When the gas-phase dissociation SiEtF⁻ → SiF⁻ + C2H5 is calculated with ωB97M-V//ωB97X-D3(BJ) (remark: not checked against measurements), the dissociation energy at 0 K is 2.68 eV. When the reaction CH3C(O)NCH* + O* → CH3C(O)NC* + OH* on Ru(10-15) is calculated with r²SCAN+rVV10//rev-vdW-DF2 (remark: not checked against measurements), the reaction energy (each species adsorbed separately) is -0.16 eV. When O on N's site at the threading edge (a-type) dislocation in GaN (space group P63mc) (Burgers vector 1/3⟨11-20⟩, line along [0001], glide plane (1-100), core structure: 5/7 ring, one defect per 10.4 Å of line) is calculated with r2SCAN, the distance from O to its nearest atom (at the core, charge 0) is 1.85 Å, the Löwdin charge of O (at the core, charge 0) is -0.70 e, the Hirshfeld moment of O (at the core, charge 0) is 0.01 μB, the distance of its best site from the core's centre (charge 0) is 1.4 Å and the excess Voronoi volume of its best site in the clean core (charge 0) is -3.5 %. When the gas-phase dissociation V(O)Me3⁻ → VMe3⁻ + O is calculated with ωB97M-V//ωB97X-D3(BJ) (remark: not checked against measurements; unsure, as CCSD(T) disagrees), the dissociation energy at 0 K is 6.82 eV. When the reaction AlH(CH3)2I* + TiI3* → Ti(CH3)I3* + AlH(CH3)I* on Al-terminated γ-TiAl(110) is calculated with RPBE//rev-vdW-DF2 (remark: an adsorbate has partly split; may include the slab's own magnetism; only an estimate, as no saddle converged), the activation barrier from the separately adsorbed reactants is 0.31 eV. We ran rev-vdW-DF2 on SiF(ads) on Mo(110) (1.12 nm² surface supercell) and found that its mean formation energy per adsorbate (0.9 per nm², against HF(g), SiH4(g) and H2(g)) is -2.66 eV, its mean formation energy per adsorbate (3.6 per nm², against HF(g), SiH4(g) and H2(g)) is -2.73 eV, its mean formation energy per adsorbate (7.1 per nm², against HF(g), SiH4(g) and H2(g)) is -2.70 eV, its mean formation energy per adsorbate (8.9 per nm², against HF(g), SiH4(g) and H2(g)) is -2.57 eV, its mean formation energy per adsorbate (10.7 per nm², against HF(g), SiH4(g) and H2(g)) is -2.45 eV and its mean formation energy per adsorbate (12.5 per nm², against HF(g), SiH4(g) and H2(g)) is -2.22 eV. We ran LAK on r²SCAN geometries on an O atom (bonded to 1 In and 2 Ga; to 1 In and 3 Ga without the defect; 3.60 Å from the defect) at interstitial H (charge +1; as a hydroxyl; nearest metals Zn at 2.4 Å, Ga at 2.4 Å, In at 2.7 Å, Zn at 3.1 Å and In at 3.1 Å) in amorphous oxide with a metal composition of In:Ga:Zn = 1:3:2 (remark: such values missed their lab check; a learned potential made the glass) and found that its quadrupole coupling C_Q of ¹⁷O is 3.92 MHz. We ran transition-state theory on HSE06-D3(BJ)//r²SCAN+rVV10 on the reaction O-H* + MoCl5 → O-MoCl4* + HCl at a full inhibitor layer of butylphosphonic acid (bound by BuPO3H2 + OH* → PC4H10O3* + H2O; 3.3 per nm²), less one molecule per cell, on non-crystalline HfO2 with 6.7 surface OH groups per square nanometer (supercell area 1.19 nm², p_gas = 10 Pa) (remark: not checked against measurements; a product has no bond to the surface, and might desorb; from a constrained structure, not a true saddle; one patch of a glass that a learned potential made; the separated products may be too high; with estimated vibrations) and found that its log10 of the net rate per site in s⁻¹, ignoring competing reactions (250 °C) is 4.1, its log10 of the net rate per site in s⁻¹, ignoring competing reactions (400 °C) is 4.1 and its log10 of the net rate per site in s⁻¹, ignoring competing reactions (550 °C) is 3.9. When Ta substituting for Mo adjacent to V_Te in free-standing monolayer 2H-MoTe2 is calculated with HSE06 (remark: not checked against measurements), the formation energy when neutral (from bcc Ta, bcc Mo and solid Te) is 2.17 eV. We ran LAK on r²SCAN geometries on an O atom (bonded to 3 In and 1 Zn; 2.37 Å from the defect) at interstitial H (charge -1; as H on metal; nearest metals Zn at 1.8 Å, In at 1.8 Å, In at 2.6 Å, In at 3.2 Å and Ga at 3.3 Å) in amorphous InGaZnO4 (remark: such values missed their lab check; a learned potential made the glass; usually not the lowest form at this charge; includes a lasting rearrangement of the glass) and found that its quadrupole coupling C_Q of ¹⁷O is -3.14 MHz. We ran r2SCAN on an O atom (bonded to 2 In and 1 Zn; 3.08 Å from the defect) at an O vacancy holding one H (charge -1; as H on metal; the missing O was bonded to 1 In and 3 Zn; nearest metals Zn at 1.5 Å, Zn at 1.7 Å, Zn at 1.8 Å, Zn at 2.6 Å and Zn at 2.9 Å) in a-In-Zn-O (cation ratio In:Zn = 1:3) (remark: not checked against measurements; a learned potential made the glass; metals trap two of the electrons, and in HSE06 such forms are almost never as stable as charge +1; without the cell's charged background, about 0.2 eV higher per unit of positive charge; with the core hole its sign may differ) and found that its initial-state O 1s binding-energy shift (relative to its element's mean in the defect-free film) is -0.53 eV and its initial-state O 1s binding-energy shift (relative to the same atom without the defect) is -0.05 eV. We ran DD-PBE0 on an O vacancy in amorphous In-Ga-Zn oxide (In:Ga:Zn = 3:1:2) (168-atom sample no. 2) (remark: a learned potential made the glass; not checked against measurements) and found that its long-range migration barrier from the deepest site (charge +2) is 1.43 eV. We ran HSE06 on r²SCAN geometries on an O atom (bonded to 2 Ga and 1 Zn; 3.79 Å from the defect) at an O vacancy (charge 0; the missing O was bonded to 1 In, 1 Ga and 1 Zn; nearest metals Ga at 1.7 Å, In at 1.8 Å, Zn at 2.5 Å, Zn at 3.3 Å and Zn at 3.5 Å) in amorphous oxide with a metal composition of In:Ga:Zn = 1:3:6 (remark: such values missed their lab check; a learned potential made the glass) and found that its quadrupole coupling C_Q of ¹⁷O is 5.44 MHz. We ran rev-vdW-DF2 on the reaction CH3CH2OH* → CH2CH2OH* + H* on Ir(111) and found that its C-H distance in the transition state (breaking bond) is 1.46 Å, its magnitude of the transition state's imaginary frequency (rigid slab) is 804 cm-1, its net Bader charge on the adsorbate in the transition state is 0.11 e and its zero-point correction to the forward barrier is -0.13 eV. We ran B2GP-PLYP-D3(BJ)//ωB97X-D3(BJ) on gaseous RuH2Cl2 (name: dichlorodihydridoruthenium) (remark: not checked against measurements) and found that its vertical ionization energy is 9.97 eV, its adiabatic ionization energy (the cation is rearranged) is 9.14 eV, its vertical electron affinity is 2.40 eV, its adiabatic electron affinity is 2.65 eV and its anion vertical detachment energy is 2.92 eV. When an In atom (bonded to 6 O; 3.98 Å from the defect) at an O vacancy holding two H (charge 0; as two H on metals; the missing O was bonded to 2 In and 1 Ga; nearest metals Ga at 1.9 Å, In at 2.1 Å, In at 2.2 Å, Ga at 3.6 Å and In at 3.7 Å) in a-In-Ga-O (cation ratio In:Ga = 1:1) is calculated with HSE06 on r²SCAN geometries (remark: such values missed their lab check, which had only other elements; a learned potential made the glass), the quadrupole coupling C_Q of ¹¹⁵In is 243 MHz.